Computed values

With PBEsol ΔSCF on r²SCAN+rVV10 geometries, we obtain for a surface Hf atom (bonded to 6 O, and to N of the adsorbate; 3.2 Å below the adsorbate-free surface's top heavy atom) beside intact adsorbed NMe3 on am-HfO2 with a surface OH concentration of 6.7 per nm² (coverage 0.84 per nm²) (remark: its lab check passed, but had no case like this; one small patch, and a learned potential made the glass; its calibration, in a metal, may not carry over; less sure for a transition metal in a compound) a core-level Hf 4f7/2 binding energy (from the vacuum level of the adsorbate-free surface, calibrated to one measured line) of 20.41 eV.

Calculations on a Hf atom (in Cl3Hf; bonded to 3 Cl, and to 3 N of the surface) of the adsorbed product of the step N-H* + HfCl4 → N-HfCl3* + HCl on amorphous Si3N4 surface with 4.3 NH2 and 4.3 NH groups per nm² (coverage 0.86 per nm²) with HSE06 ΔSCF on r²SCAN+rVV10 geometries (remark: its lab check passed, but had no case like this; one small patch, and a learned potential made the glass; the surface is metastable, as it has a lower form; its calibration, in a metal, may not carry over; the product may have lower forms; less sure, as electrons probably drifted into a level that the hole pulls down; less sure for a transition metal in a compound) yield a core-level Hf 4f7/2 binding energy (from the vacuum level of the adsorbate-free surface, calibrated to one measured line) of 20.83 eV.